Simulation summary

As impurity in strained Si(001) under Ga (ε = +3.8%, Δμ_Ga = −0.9 eV) by r2SCAN -> specific surface energy 1.40 J/m2, clearing chemical potential -0.474 eV, distance to the nearest phase boundary 0.43 eV, ΔE (segregation) -1.44 eV
Ge impurity in strained Si(001) under Te (ε = −0.5%, Δμ_Te = −0.7 eV) by LDA -> specific surface energy 1.03 J/m2, distance to the nearest phase boundary 0.36 eV, ΔE (segregation) -0.0197 eV
Hf₆Hg₄C₅ (R3̄m, no. 166) by r2SCAN, for its lowest face -> E_surf 0.50 J/m2, work function Φ 4.41 eV
Ba3LaRhO6 (R-3c) by r2SCAN, for its lowest face -> E_surf 0.76 J/m2, surface ionization energy 2.48 eV
epsilon-HfH2 (I4/mmm) by r2SCAN, for its lowest face -> E_surf 1.41 J/m2, work function Φ 3.67 eV
LaUS₂ (R3̄m, no. 166) by r2SCAN, for its lowest face -> E_surf 0.72 J/m2, work function Φ 2.25 eV
Sn in Ge(001) at −1% strain under Sb at Δμ = −0.08 eV by r2SCAN -> specific surface energy 0.312 J/m2, clearing chemical potential -0.817 eV, surface stress (mean) 0.104 N/m, distance to the nearest phase boundary 0.74 eV, ΔE (segregation) -0.207 eV
RaCeN₂ (R3̄m, no. 166) by r2SCAN, for its lowest face -> E_surf 0.30 J/m2, surface ionization energy 2.53 eV